{"formula": "IrTeI", "sg": "C2/m, No. 12", "xc": "r2SCAN", "highest hole effective mass in any crystal direction [m_0]": 0.88, "VB1–VB2 splitting at the VBM [eV]": 0.50, "closest approach in energy of the next band to the lowest conduction band in the vicinity of the CBM [eV]": 0.31, "closest approach in energy of the top valence band to the next lower band around the VBM [eV]": 0.15, "r²SCAN mean in-plane hole mass [m_0]": 0.57}
{"formula": "Ag2PdI4", "sg": "Cmce", "xc": "r2SCAN+rVV10", "highest hole effective mass in any crystal direction [m_0]": 0.84, "VB1–VB2 splitting at the VBM [eV]": 0.34, "closest approach in energy of the next band to the lowest conduction band in the vicinity of the CBM [eV]": 0.00, "closest approach in energy of the top valence band to the next lower band around the VBM [eV]": 0.26, "heaviest directional mass among electrons and holes [m_0]": 1.88, "larger of the electron and hole density-of-states effective masses [m_0]": 4.21}
{"formula": "Mg2NCl", "sg": "R-3m", "xc": "r2SCAN+rVV10", "remark": "or more", "highest hole effective mass in any crystal direction [m_0]": 50}
{"formula": "BaSrPb", "sg": "Pnma, No. 62", "xc": "r2SCAN+rVV10", "highest hole effective mass in any crystal direction [m_0]": 1.66, "VB1–VB2 splitting at the VBM [eV]": 0.19, "closest approach in energy of the next band to the lowest conduction band in the vicinity of the CBM [eV]": 0.39, "closest approach in energy of the top valence band to the next lower band around the VBM [eV]": 0.12, "mean effective mass m* of the heavier charge carrier [m_0]": 0.26, "contrast in directionality between electrons and holes": 1.5}
{"formula": "alpha-bismuth(I) iodide", "xc": "r2SCAN+rVV10", "highest hole effective mass in any crystal direction [m_0]": 27.74, "VB1–VB2 splitting at the VBM [eV]": 0.11, "closest approach in energy of the next band to the lowest conduction band in the vicinity of the CBM [eV]": 0.03, "closest approach in energy of the top valence band to the next lower band around the VBM [eV]": 0.08, "mean effective mass m* of the heavier charge carrier [m_0]": 0.70}
{"formula": "caesium bismuth bromide (Cs3Bi2Br9)", "sg": "P-3m1, No. 164", "xc": "r2SCAN+rVV10", "highest hole effective mass in any crystal direction [m_0]": 2.40, "VB1–VB2 splitting at the VBM [eV]": 0.71, "closest approach in energy of the next band to the lowest conduction band in the vicinity of the CBM [eV]": 0.46, "closest approach in energy of the top valence band to the next lower band around the VBM [eV]": 0.52, "heaviest directional mass among electrons and holes [m_0]": 2.40, "larger of the electron and hole density-of-states effective masses [m_0]": 3.32}
{"formula": "Ge2TeI2", "sg": "R-3m", "xc": "r2SCAN", "highest hole effective mass in any crystal direction [m_0]": 1.05, "VB1–VB2 splitting at the VBM [eV]": 1.26, "closest approach in energy of the next band to the lowest conduction band in the vicinity of the CBM [eV]": 0.00, "closest approach in energy of the top valence band to the next lower band around the VBM [eV]": 1.00, "r²SCAN mean in-plane hole mass [m_0]": 0.30}
{"formula": "KNa2Sb", "sg": "Fm-3m, No. 225", "xc": "r2SCAN", "highest hole effective mass in any crystal direction [m_0]": 0.928, "VB1–VB2 splitting at the VBM [eV]": 0.00, "heaviest directional mass among electrons and holes [m_0]": 0.93}
{"formula": "NaBeSb", "sg": "P6_3/mmc, No. 194", "xc": "r2SCAN", "highest hole effective mass in any crystal direction [m_0]": 4.68, "VB1–VB2 splitting at the VBM [eV]": 0.00, "closest approach in energy of the next band to the lowest conduction band in the vicinity of the CBM [eV]": 0.41, "closest approach in energy of the top valence band to the next lower band around the VBM [eV]": 0.00}
{"formula": "LiNbO3-type zinc tin trioxide", "xc": "r2SCAN", "highest hole effective mass in any crystal direction [m_0]": 6.29, "VB1–VB2 splitting at the VBM [eV]": 0.00, "closest approach in energy of the next band to the lowest conduction band in the vicinity of the CBM [eV]": 4.43, "closest approach in energy of the top valence band to the next lower band around the VBM [eV]": 0.00}
{"formula": "PbInBr3", "sg": "R-3", "xc": "r2SCAN", "highest hole effective mass in any crystal direction [m_0]": 1.66, "hole density-of-states effective mass [m_0]": 1.40, "VB1–VB2 splitting at the VBM [eV]": 0.40, "closest approach in energy of the top valence band to the next lower band around the VBM [eV]": 0.21, "mean effective mass ratio max(m_e*, m_h*)/min(m_e*, m_h*)": 1.26, "mean effective mass m* of the heavier charge carrier [m_0]": 1.21}
{"formula": "barium tellurite (BaTeO3)", "sg": "P-1, No. 2", "xc": "r2SCAN", "highest hole effective mass in any crystal direction [m_0]": 28.88, "VB1–VB2 splitting at the VBM [eV]": 0.12, "closest approach in energy of the next band to the lowest conduction band in the vicinity of the CBM [eV]": 0.24, "closest approach in energy of the top valence band to the next lower band around the VBM [eV]": 0.00, "splitting between the spin-up and spin-down conduction band minima [eV]": 0.00, "magnitude of the exchange splitting of the valence band edge [eV]": 0.00}